Hf₄TiSe₁₀ (P3̄m1, no. 164)
functional: rVV10
remark: doubtful: the average over energy may be far from the value at the Fermi level itself, and can even change the other way
N(E) within ~0.4 eV of E_F: 0.181 states/eV per atom

Na₂PtC₆N₆ (P3̄1m, no. 162)
functional: PBEsol
Hill-averaged shear modulus G_H: 9.07 GPa
Hill-averaged Young's modulus: 23.66 GPa
elastic modulus C11: 24.98 GPa
elastic modulus C12: 13.35 GPa
elastic modulus C13: 18.62 GPa
elastic modulus C33: 37.97 GPa